Computed values

At the r2SCAN+rVV10 level, AuTe₂Cl (space group Cmcm, #63) shows a density ρ of 7.01 g/cm³, an E_hull (compound itself excluded from the hull) of 118 meV atom⁻¹ and an E_coh per atom of 2.76 eV/atom.
At the r2SCAN+U level, BaNi₂F₆ (space group Pnma, #62) shows a density ρ of 4.89 g/cm³ and an E_hull (compound itself excluded from the hull) of 32 meV atom⁻¹.
According to r2SCAN+rVV10, CsBa₂Br₅ (space group I4/mcm, #140) has a density ρ of 4.58 g/cm³, an E_hull (compound itself excluded from the hull) of 24 meV atom⁻¹ and an E_coh per atom of 3.99 eV/atom. Experimentally, CsBa2Br5 (P21/c) has a density of 4.48 g/cm³ (single crystal, Eu-doped).
According to DFT (r2SCAN), Ba₄InNbO₈ (space group I4₁/amd, #141) has a density ρ of 6.34 g/cm³, an E_hull (compound itself excluded from the hull) of -34 meV atom⁻¹ and an E_coh per atom of 5.73 eV/atom.